According to r2SCAN, Ti2Si (111) [No. 140] has a surface energy of 2.45 J/m^2.
According to r2SCAN+rVV10, a (121) slab of POBr2F (phosphoryl dibromide fluoride) [No. 62] has a surface energy of 0.12 J/m^2.
According to r2SCAN, Ti3Nb2Mo (10-1) [No. 11] has a surface energy of 2.16 J/m^2.
At the r2SCAN+U level, a (010) slab of ZnFeO(PO4) [No. 9] (remark: perhaps lowered by a distortion) shows a surface energy of 1.01 J/m^2.
According to r2SCAN, V3P (100) [No. 86] has a surface energy of 2.65 J/m^2.
At the r2SCAN level, the (001) surface of ScFe2Si2 [Pbcm] shows a surface energy of 1.93 J/m^2.
At the r2SCAN level, the (001) surface of Hf6TcFe5 [Immm] (no spin) shows a surface energy of 2.72 J/m^2.
At the r2SCAN level, Hf2MoIn (111) [No. 225] shows a surface energy of 2.03 J/m^2.